First-principles data

DFT-LDA run on Lu4Zr3O12 (P-1), neutral Zr-on-Lu antisite (site 1 of 2), 38-atom cell, from the pure elements (remark: doubtful: it includes the strain energy of another functional's geometry) finished: defect formation energy = 2.00 eV
r2SCAN+SOC run on TiZr2N (Immm), (100) slab, 8.2 Å slab finished: density of states within about 0.2 eV of the Fermi level = 0.929 states/eV per atom
BEEF-vdW run on Ag2GeS3 (Cm) finished: density of states within about 0.4 eV of the Fermi level = 0.100 states/eV per atom
r2SCAN meta-GGA run on In2La5As (I4/mcm) finished: lattice constant a = 8.799 Å, lattice constant c = 12.73 Å
HSE06 hybrid DFT run on In3Se2 (R-3m), (10-11) surface, 3.5 Å film (remark: doubtful) finished: work function = 4.06 eV
HISS run on HgCd3Se4 (Pmn2_1), (010) slab, 14.9 Å slab finished: ionization potential = 6.45 eV
rev-vdW-DF2 run on Ta4Mo3 (R3m) finished: density of states within about 0.2 eV of the Fermi level = 0.817 states/eV per atom
HSEsol run on Pd2MgAs (Pnma), (001) slab, 14.0 Å slab (remark: doubtful: it includes the strain energy of another functional's geometry) finished: surface energy = 1.16 J/m²